First-principles data

In4Sb3P [Pmm2, No. 25]; HSE06; calculated band gap: 0.27 eV
iron silicide (Fe3Si) [Fm-3m, No. 225], (111) face; r²SCAN; surface energy: 2.38 J/m²
Pb2MgUO6 [P21/c]; r²SCAN; net magnetic moment: 0.00 μB per atom
nickel aluminum oxide (Ni2AlO4) [Fd-3m, No. 227], (100) face; RPBE; adsorption energy of H by RPBE: -0.82 eV; adsorption energy of OOH by RPBE: 4.124 eV; adsorption energy of H less that of OOH by RPBE: -4.94 eV